Computed values

- CsCl-type NpAs (Pm-3m), (110) surface, 14.6 Å film: DFT (PBEsol) net magnetization 2.0 μ_B/atom
- orthorhombic Cs2PdTe2 (Pbam): HISS m_h* (harmonic average over directions) 1.739 m0, Hill-averaged shear modulus G_H 6.15 GPa, VRH Young's modulus 16.93 GPa, Poisson's ratio (Voigt–Reuss–Hill average) 0.376, v_L (polycrystal) 2.379 km s⁻¹, v_t (polycrystal) 1.061 km s⁻¹
- tetragonal IrRhCoAl3 (P4mm), (110) surface, thickness t = 8.3 Å: DFT (PBEsol) density of states within about 0.2 eV of the Fermi energy 0.532 states/eV per atom, near-E_F spin polarization -17.92 %, maximum site-projected spin moment 0.364 μB
- KTaN2 (I-42d), neutral K vacancy, 32-atom cell, from the pure elements: DFT (PBEsol) defect formation enthalpy ΔH_f 3.0 eV
- rhombohedral FrKI2 (R-3m): DFT (PBEsol) lowest optical-branch frequency at the BZ center (negative for an imaginary mode) 45.86 1/cm
- Pd3Ag4 (Immm), (100) surface, 5.6 Å film: DFT (PBEsol) (remark: doubtful) density of states within about 0.2 eV of the Fermi energy 0.648 states/eV per atom
- TiMo2Si2Ge4 (C2): r2SCAN-L (remark: doubtful: it includes the strain energy of another functional's geometry) formation energy -0.2 eV per atom
- monoclinic In2Ga4As5Sb (C2), neutral Ga monovacancy (next to 3 As and 1 Sb), 24-atom cell, μ_i = μ_i(pure element): PET-MAD-S 1.6 (machine-learned potential) defect formation enthalpy ΔH_f 2.7 eV
- tetragonal HfZrNb2Sn2 (I4mm), (100) surface, thickness t = 4.0 Å: DFT (r2SCAN) WF 4.0 eV
- rhombohedral Ir4Ni (R-3m), (10-11) surface, thickness t = 4.6 Å: vdW-DF WF 5.2 eV
- tetragonal Ti4IrAu (P4/mmm), (101) surface, thickness t = 11.6 Å: hybrid DFT (HSE06) density of states within about 0.2 eV of the Fermi energy 0.411 states/eV per atom
- epsilon-Ti2N (P42/mnm), (101) surface, 10.2 Å film: DFT (r2SCAN) average nearest-neighbor distance ⟨d_NN⟩ 2.036 Å, extent of the slab's atomic coordinates along the surface normal 8.730 Å, minimum atomic pair distance r_min 1.999 Å
- monoclinic YFeF6 (C2/m), (100) surface, thickness t = 5.2 Å: HISS net magnetization 0.6 μ_B/atom
- YMn6Ge6 (P6/mmm), (10-11) surface, 11.6 Å film: DFT (PBEsol) density of states within about 0.2 eV of the Fermi energy 0.574 states/eV per atom, near-E_F spin polarization 4.89 %, maximum site-projected spin moment 2.974 μB
- tetragonal ScGe (I4_1/amd), (101) surface, thickness t = 7.6 Å: DFT (r2SCAN) average nearest-neighbor distance ⟨d_NN⟩ 2.663 Å, extent of the slab's atomic coordinates along the surface normal 6.427 Å, minimum atomic pair distance r_min 2.534 Å
- Y6RuSb2 (P-62m), (10-10) surface, 14.1 Å film: DFT (r2SCAN) WF 3.0 eV